Calculated properties

crystal & symmetry & case & method & result \\
\hline
cubic Mn$_{22}$GaB$_{6}$ & F$\bar{4}$3m, No. 216 & - & r²SCAN & mean atomic volume 11.2 A^3/atom \\
tetragonal Sr$_{2}$MgIrO$_{6}$ & I4/m, No. 87 & - & HSE06 & theoretical band gap E$_{g}$ 1.53 eV \\
Ti13Mn5Cu6O4 & R-3m & - & r²SCAN & bulk elastic modulus 145 GPa \\
orthorhombic Al$_{2}$WO$_{6}$ & Pbcn, No. 60 & start: r²SCAN & GW (G₀W₀@r2SCAN) & theoretical band gap E$_{g}$ 4.53 eV \\
tetragonal LuCo (103) & I4$_{1}$/amd, No. 141 & - & r²SCAN & electron work function 3.34 eV \\
La3Zn3Si2 & Cmcm & - & r²SCAN & total magnetic moment per atom 0.00 Bohr magnetons per atom \\
tetragonal Mg$_{3}$B$_{2}$N$_{4}$ & P4$_{2}$/n, No. 86 & - & r²SCAN & total magnetic moment per atom 0.00 Bohr magnetons per atom \\
Zn2MoTc2N6 & Cm & - & r²SCAN & elastic shear modulus 90 GPa; Young's modulus E 240 GPa \\
tetragonal ZrNbFe$_{2}$Co$_{2}$AlSn (001) & P$\bar{4}$m2, No. 115 & - & r2SCAN+rVV10 & surface energy per unit area 2.11 J m-2 \\
Ca3SnO5 & Cmc21 & no spin & r²SCAN & mean atomic volume 13.4 A^3/atom \\
orthorhombic Rh$_{2}$GaAs & Pmn2$_{1}$, No. 31 & - & r²SCAN & elastic shear modulus 65 GPa; Young's modulus E 173 GPa \\
monoclinic CuCo$_{3}$O$_{4}$ & C2/m, No. 12 & - & r2SCAN+U & mean atomic volume 9.7 A^3/atom \\
tetragonal Cs$_{4}$ScMg$_{3}$Mn$_{4}$Bi$_{8}$ & P4$_{2}$/mmc, No. 131 & - & r²SCAN & ΔH$_{f}$ -0.42 eV atom⁻¹ \\
La4GdO7 & R-3m & - & r²SCAN & ΔH$_{f}$ -3.49 eV atom⁻¹ \\
GdZrO4 & P-1 & - & r²SCAN & ρ$_{calc}$ 6.67 g/cm³; signed distance to the hull of all other phases (positive above) 79 meV per atom; cohesive energy 6.89 eV atom⁻¹ \\
hexagonal Zn$_{6}$FeGaO$_{9}$ (0001) & P6$_{3}$/mmc, No. 194 & - & r2SCAN+U & surface energy per unit area 2.07 J m-2 \\
orthorhombic NaAuHfO$_{3}$ & Imma, No. 74 & - & r²SCAN & total magnetic moment per atom 0.00 Bohr magnetons per atom \\
orthorhombic TlFeO(CO3) & Pca2_1 & - & HSE06 & total magnetic moment per atom 0.00 Bohr magnetons per atom \\
monoclinic La$_{4}$CuP$_{4}$O & C2/m, No. 12 & - & r2SCAN+rVV10 & ρ$_{calc}$ 5.44 g/cm³; signed distance to the hull of all other phases (positive above) 85 meV per atom; cohesive energy 5.63 eV atom⁻¹; DOS at E$_{F}$ 0.03 per eV per atom \\
hexagonal Sc$_{3}$Co$_{3}$SnSi$_{2}$ & P$\bar{6}$2m, No. 189 & - & r²SCAN & maximum local magnetic moment 1.48 μ_B; saturation magnetisation μ_0M_s 0.00 T; absolute spin polarisation at the Fermi level 0.00 %; E(lowest non-FM order) − E(FM) -11.1 meV per magnetic atom \\
Sc6Ge & P21 & - & the learned potential PET-MAD, at its own relaxed structure and not DFT's & volume after relaxation with a machine learning potential 23.14 A^3/atom; ML-potential energy of formation for structures optimised with the same potential -0.288 eV atom⁻¹; formation energy with respect to competing phases, with relaxations and energies from the same ML interatomic potential 70 meV per atom \\
tetragonal Ni$_{2}$MoO$_{5}$ & I4$_{1}$/amd, No. 141 & - & HSE06 & theoretical min. direct gap 2.31 eV; theoretical E$_{gap}$ with SO coupling 2.01 eV \\
triclinic MgSe$_{3}$ & P$\bar{1}$, No. 2 & spin-unpolarized & r2SCAN+rVV10 & ρ$_{calc}$ 4.57 g/cm³; cohesive energy 3.11 eV atom⁻¹ \\
hexagonal Sc$_{2}$Be$_{2}$C$_{2}$S & P6$_{3}$/mmc, No. 194 & - & r²SCAN & mean atomic volume 11.6 A^3/atom \\
tetragonal Fe$_{5}$Ir$_{2}$Ga & P4/mmm, No. 123 & - & r²SCAN & ΔH$_{f}$ -0.13 eV atom⁻¹ \\
tetragonal SbCl$_{4}$F & I4/m, No. 87 & - & optB86b-vdW & ρ$_{calc}$ 3.08 g/cm³; signed distance to the hull of all other phases (positive above) 13 meV per atom \\
monoclinic CoFe$_{4}$B$_{12}$N$_{12}$Se$_{3}$S$_{2}$ & C2/m, No. 12 & - & r²SCAN & ΔH$_{f}$ -1.08 eV atom⁻¹ \\
monoclinic HoGaBr$_{6}$ & C2/m, No. 12 & - & r2SCAN+rVV10 & ρ$_{calc}$ 4.45 g/cm³; signed distance to the hull of all other phases (positive above) 6 meV per atom \\
triclinic TlNiInI$_{6}$ & P$\bar{1}$, No. 2 & - & r2SCAN+U & theoretical min. direct gap 1.80 eV \\
monoclinic ErMo$_{3}$ & P2$_{1}$/m, No. 11 & - & r²SCAN & ρ$_{calc}$ 9.92 g/cm³; DOS at E$_{F}$ 0.71 per eV per atom \\
YFeO3 & P63cm & - & HSE06 & total magnetic moment per atom 0.00 Bohr magnetons per atom \\
monoclinic Mg$_{2}$Cr$_{2}$S$_{5}$ & C2/m, No. 12 & - & r2SCAN+rVV10 & maximum local magnetic moment 2.76 μ_B; saturation magnetisation μ_0M_s 0.00 T; E(lowest non-FM order) − E(FM) -3 meV per magnetic atom \\